{"formula": "MoSi2", "sg": "I4/mmm", "case": "C11b structure, in compression along [110], other stresses relaxed", "xc": "r2SCAN meta-GGA", "stored elastic energy at 0.8% strain in compression [meV atom⁻¹]": 1.2, "stored elastic energy at 2% strain in compression [meV atom⁻¹]": 7.9, "stored elastic energy at 4% strain in compression [meV atom⁻¹]": 32.9, "stored elastic energy at 6% strain in compression [meV atom⁻¹]": 77.1, "stored elastic energy at 8% strain in compression [meV atom⁻¹]": 142.4, "stored elastic energy at 10% strain in compression [meV atom⁻¹]": 230.6}
{"formula": "pseudomorphic Si0.75Ge0.25(001)-2×1 on the Si lattice (−1.0% strain), with co-adsorbed H on sites surrounding the reaction site", "case": "reaction SiHCl3(g) → SiHCl2* + Cl* (dissociative adsorption) at the two atoms of one dimer (bare Si and bare Si), in-plane supercell area 2.36 nm²", "xc": "transition-state theory on HSE06-D3(BJ)//r2SCAN+rVV10", "remark": "r2SCAN+rVV10 missed its lab check on barriers; one random arrangement of the alloy", "log10(k/s⁻¹) from the adsorbed state at 800 °C": 11.1, "log10(k/s⁻¹) from the adsorbed state at 1000 °C": 11.2}
{"formula": "2H-MoS2 (P63/mmc) with Br on 6.25% of the S sites (2.3×10²¹ cm⁻³)", "case": "bulk layered crystal, periodic array of neutral dopants, at the undoped r2SCAN+rVV10 lattice, no spin-orbit coupling", "xc": "HSE06 on r2SCAN+rVV10 geometries", "remark": "not checked against measurements", "magnetic moment per dopant atom [μB]": 0.92, "atom-resolved magnetic moment M(Br) [μB]": 0.06, "magnetic moment on the neighbours of Br [μB]": 1}
{"formula": "cristobalite-like GeSe2", "sg": "I-42d", "case": "Sb on Se's site", "xc": "r2SCAN+rVV10", "nearest-neighbour Sb–Ge distance, charge state +1 [angstrom]": 2.70, "distance of the Sb atom from the lattice site, charge +1 [angstrom]": 0.94, "nearest-neighbour Sb–Ge distance, charge state 0 [angstrom]": 2.63, "distance of the Sb atom from the lattice site, charge 0 [angstrom]": 0.48, "nearest-neighbour Sb–Ge distance, charge state -1 [angstrom]": 2.55, "distance of the Sb atom from the lattice site, charge -1 [angstrom]": 0.36}
{"formula": "gas-phase dissociative electron attachment e⁻ + InH2(NHtBu) → InH(NHtBu)⁻ + H", "xc": "B2GP-PLYP-D3(BJ)//ωB97X-D3(BJ)", "remark": "not checked against measurements", "thermochemical onset at 0 K [eV]": 1.38}
{"formula": "gaseous ZrCl4(SMe2)⁺", "case": "doublet, in loosely held pieces, cation of: tetrachloro(dimethyl sulfide)zirconium", "xc": "ωB97X-D3(BJ)", "ZPVE [eV]": 2.223}
{"formula": "amorphous indium-zinc oxide (1:5 In:Zn)", "case": "In atom (neighbours O at 2.08, 2.17, 2.18, 2.23, 2.26 and 2.31 Å; nearest metal Zn at 2.85 Å; 4.32 Å from the defect) at an O vacancy (charge +1; the missing O was bonded to 2 In and 2 Zn; nearest metals Zn at 2.0 Å, In at 2.3 Å, Zn at 2.5 Å, In at 2.9 Å and Zn at 3.3 Å)", "xc": "r2SCAN meta-GGA", "remark": "not checked against measurements; a learned potential made the glass; it may ionize in a larger cell; this method's Ga and In couplings were 30 to 70% too small in two measured radicals; the isotropic part lacks core polarization; this form is never the stable one in HSE06", "¹¹⁵In isotropic hyperfine coupling constant [MHz]": 197, "¹¹⁵In hyperfine interaction along the principal axis of weakest coupling [MHz]": 196, "principal hyperfine parameter A_ii of ¹¹⁵In (second largest in magnitude) [MHz]": 196, "¹¹⁵In hyperfine interaction along the principal axis of strongest coupling [MHz]": 200}
{"formula": "Mo(110)-(2×1) with 0.5 ML of O in threefold hollow sites", "case": "O atom (bonded to C, and to 2 Mo of the surface) of intact adsorbed butanal, adsorbate coverage of 0.89 per nm²", "xc": "RPBE ΔSCF on r2SCAN+rVV10 geometries", "remark": "its lab check passed, but had no case like this", "binding energy E_b of the oxygen 1s level with respect to the Fermi energy after calibration to one experimental line [eV]": 531.18}
{"formula": "reaction Ti(CH3CH(CH3)O)4(NH3)* → Ti(CH3CH(CH3)O)4(NH2)* + H* on N/Ti-terminated TiN(100)", "xc": "RPBE//rev-vdW-DF2", "remark": "this method puts whole depositions too far uphill", "energy of reaction with all species adsorbed separately [eV]": -0.33}
{"formula": "amorphous InGaZnO4 (cooled at 3 K/ps)", "case": "In atom (neighbours O at 2.05, 2.09, 2.14, 2.15 and 2.28 Å; nearest metal Zn at 2.83 Å; 4.32 Å from the defect) at an O vacancy (charge +1; the missing O was bonded to 1 In, 1 Ga and 1 Zn; nearest metals In at 2.0 Å, Zn at 2.0 Å, Ga at 2.6 Å, Ga at 3.2 Å and In at 3.8 Å)", "xc": "HSE06 on r2SCAN geometries", "remark": "a learned potential made the glass; it may ionize in a larger cell; this form is never the stable one in HSE06", "N_s↑ − N_s↓ in the atom's PAW sphere [electrons]": 0.004, "p contribution to the atom's net spin in its projector augmented-wave (PAW) sphere [electrons]": 0.001, "net spin of d character in the atom's projector augmented-wave sphere [electrons]": 0.000}
{"formula": "ferroelectric orthorhombic hafnium oxide", "case": "H–O defect pair (H_i–O_i), minimum-energy configuration at every charge state", "xc": "HSE06 hybrid DFT", "remark": "not checked against measurements", "change in defect formation energy at -1.5% volumetric strain under hydrostatic deformation, charge state +1, Fermi level at the VBM [meV]": 176, "change in defect formation energy at +1.5% volumetric strain under hydrostatic deformation, charge state +1, Fermi level at the VBM [meV]": -182, "change in defect formation energy at -2% biaxial strain in the (001) plane for charge state +1, with the Fermi level at the VBM [meV]": 187, "change in defect formation energy at +2% biaxial strain in the (001) plane for charge state +1, with the Fermi level at the VBM [meV]": -176, "ΔE^f (q = +1, E_F = E_v, σ ∥ [100], ε = -1%) [meV]": 55, "ΔE^f (q = +1, E_F = E_v, σ ∥ [100], ε = +1%) [meV]": -53}
{"formula": "disilicon dinitride oxide (Si2ON2)", "sg": "Cmc21", "case": "substitutional Ni on the Si site (Ni_Si)", "xc": "DD-RSH-CAM", "remark": "this method missed its lab check on levels", "PL FWHM (300 K, hole capture, initial charge -2) [eV]": 0.80}